First-principles data

[WC] Rh7Ti (Fm-3m, no. 225), +1% biaxial strain parallel to (110) (remark: doubtful: the k-mesh, or the interpolation on it, may be too coarse): average DOS within approximately ±0.2 eV of the Fermi level = 0.917 states/eV per atom
[MGGAC] Y2Co5P2 (P4/mmm), +3% biaxial strain in the (001) plane, other dimensions held: average DOS within approximately ±0.2 eV of the Fermi level = 0.629 states/eV per atom, spin polarisation near the Fermi level = -50.33 %, max. atomic spin moment m_s = 1.603 μB
[HSE] Cd3Cu2Sn (Cmmm, no. 65): average DOS within approximately ±0.2 eV of the Fermi level = 0.267 states/eV per atom
[GGA-PBEsol] Al5CoNbTi3 (P4mm, no. 99), uniaxial strain ∥ [001]: -3%, transverse dimensions constant: average DOS within approximately ±0.2 eV of the Fermi level = 0.753 states/eV per atom, strain energy E_s = 9.749 meV atom⁻¹, uniaxial stress (tension positive) = -6.420 GPa
[HSE12s] Sr2RuAuZn6 (C2/m) (remark: doubtful): average DOS within approximately ±0.2 eV of the Fermi level = 0.303 states/eV per atom
[WC] indium bismuthide (P-6m2, no. 187), -1% strain applied along the [0001] axis (remark: doubtful: the k-mesh, or the interpolation on it, may be too coarse): average DOS within approximately ±0.2 eV of the Fermi level = 0.555 states/eV per atom
[LDA] Al6CuPt (P-6m2, no. 187): average DOS within approximately ±0.2 eV of the Fermi level = 0.447 states/eV per atom
[r²SCAN] L10 AuCu (P4/mmm), -4.5% biaxial strain in the (100) plane: average DOS within approximately ±0.2 eV of the Fermi level = 0.249 states/eV per atom, average v_F = 12.29 10⁵ m/s, average of the two in-plane principal stresses (tension taken as positive) = -3.174 GPa
[optPBE-vdW] BaNdPt4 (F-43m): average DOS within approximately ±0.2 eV of the Fermi level = 1.632 states/eV per atom, spin polarisation near the Fermi level = 55.80 %, max. atomic spin moment m_s = 3.210 μB
[LAK] Sc5IrIn4 (P4/mmm), +1% biaxial strain in the (001) plane: average DOS within approximately ±0.2 eV of the Fermi level = 0.695 states/eV per atom
[HSE] rhombohedral perovskite CuLaO3, +1% biaxial strain parallel to (0001): average DOS within approximately ±0.2 eV of the Fermi level = 0.164 states/eV per atom
[MVS] AsCu3Se4 (P-43m, no. 215), -2% strain applied along the [001] axis: average DOS within approximately ±0.2 eV of the Fermi level = 0.301 states/eV per atom
[PBEsol+U] OSi3Ti4 (Cmmm, no. 65): average DOS within approximately ±0.2 eV of the Fermi level = 0.526 states/eV per atom
[HSE] AlAu3 (I4/mmm, no. 139): average DOS within approximately ±0.2 eV of the Fermi level = 0.249 states/eV per atom, average v_F = 12.24 10⁵ m/s
[r²SCAN+rVV10] Cr2Ru (P-3m1, no. 164) (remark: doubtful): average DOS within approximately ±0.2 eV of the Fermi level = 0.992 states/eV per atom, spin polarisation near the Fermi level = 84.13 %, max. atomic spin moment m_s = 2.613 μB
[MS-B86bl] SbTa5 (P-62m, no. 189): average DOS within approximately ±0.2 eV of the Fermi level = 0.910 states/eV per atom, total-energy difference E − E_P2/m = 229.7 meV atom⁻¹